With N12-SX, we obtain for WLiNa₃O₅(100) surface (space group P1̄, #2) (10.4 Å film) (remark: doubtful: it includes the strain energy of another functional's geometry) a surface formation energy of 0.93 J m-2.
Calculations on Eu₂CN₂Cl₂(100) surface (space group C2/m, #12) (14.2 Å film) with r2SCAN meta-GGA yield a surface formation energy of 0.79 J m-2.
Calculations on the (11-20) surface of LuBiO2 (space group R-3m) (3.4 Å film) with HSE06 hybrid DFT (remark: doubtful: it includes the strain energy of another functional's geometry) yield a surface formation energy of 0.87 J m-2.
Calculations on GaMnMoC(112̄0) surface (space group P3̄m1, #164) (4.4 Å film) with HSE12 (remark: doubtful: it includes the strain energy of another functional's geometry) yield a surface formation energy of 1.96 J m-2.
Calculations on AlNi₂Sc(110) surface (space group Fm3̄m, #225) (4.2 Å film) with r²SCAN+rVV10 yield a surface formation energy of 1.67 J m-2.
With PET-OMat-S (machine-learned potential), we obtain for pyrite-type iron ditelluride(001) surface (space group Pa3̄, #205) (9.3 Å film) a surface formation energy of 0.64 J m-2.
With r2SCAN meta-GGA, we obtain for SnNi₈As₂(001) surface (space group P1̄, #2) (12.0 Å film) a surface formation energy of 1.60 J m-2.
With SOGGA, we obtain for MoTi₃(110) surface (space group Imma, #74) (9.0 Å film) (remark: doubtful: it includes the strain energy of another functional's geometry) a surface formation energy of 2.18 J m-2.
With WC, we obtain for ScAsTe(010) surface (space group Pnma, #62) (5.8 Å film) (remark: doubtful: it includes the strain energy of another functional's geometry) a surface formation energy of 1.06 J m-2.
Calculations on PtIr(001) surface (space group I4₁/amd, #141) (15.5 Å film) with optPBE-vdW (remark: doubtful: it includes the strain energy of another functional's geometry) yield a surface formation energy of 2.44 J m-2.
Calculations on V₂HfB₆(101̄0) surface (space group P6/mmm, #191) (18.2 Å film) with DFT (PBEsol) yield a surface formation energy of 3.71 J m-2.
With r²SCAN+rVV10, we obtain for Heusler InCu₂Mn(110) surface (6.5 Å film) a surface formation energy of 1.46 J m-2.
With PET-OMAD-S (machine-learned potential), we obtain for AgPt₄(001) surface (space group C2/m, #12) (17.9 Å film) a surface formation energy of 2.11 J m-2.
With HSEsol, we obtain for Al₄ScY₃(110) surface (space group P4/mmm, #123) (9.9 Å film) (remark: doubtful: it includes the strain energy of another functional's geometry) a surface formation energy of 1.27 J m-2.
Calculations on indium monotelluride(101) surface (space group I4/mcm, #140) (10.8 Å film) with WC (remark: doubtful: it includes the strain energy of another functional's geometry) yield a surface formation energy of 0.46 J m-2.
With DFT (PBEsol), we obtain for Ta₃B₂(101) surface (space group P4/mbm, #127) (8.7 Å film) a surface formation energy of 3.95 J m-2.